First-principles data

r2SCAN predicts that H at the (20-21)[1-210] symmetric tilt boundary in hexagonal close-packed Ru (solute coverage 1.39 atoms/nm²) (remark: this method missed its lab check) has an E$_{seg}$ at the most stable site (reference: most stable site in bulk Ru, negative = bound) of -0.25 eV.